DFT results

* La2MgMnO6 (space group R-3), start: r²SCAN: spin-polarised G0W0@r2SCAN margin from the conduction edge up to the lowest empty d level by G0W0 from r2SCAN 0.00 eV
* NiGeTeO6 (space group P312), start: r²SCAN: spin-polarised G0W0@r2SCAN margin from the conduction edge up to the lowest empty d level by G0W0 from r2SCAN 1.25 eV